{"formula": "SeTe5Zn6", "sg": "Pm", "case": "neutral Zn-on-Te antisite defect (Zn_Te) (site 5 of 5), 24-atom host supercell", "xc": "r2SCAN", "average outward displacement of the defect's nearest neighbors [Å]": -0.070, "maximum host-atom displacement [Å]": 0.144}
{"formula": "Be2Mg5ZnS8", "sg": "C2", "xc": "PBEsol", "remark": "doubtful: it relaxed to a cell whose proportions differ from the given one's by over 8%", "CBM effective mass [m0]": 0.46}
{"formula": "BeSe2TeZn2", "sg": "P3m1", "case": "(11-20) surface, 8.0 Å thick layer", "xc": "r2SCAN", "ionization energy [eV]": 5.9}
{"formula": "OTi6", "sg": "Cmmm", "case": "(010) surface, 4.1 Å thick layer", "xc": "SevenNet-l3i5 (machine-learned potential)", "surface energy [J/m2]": 1.5}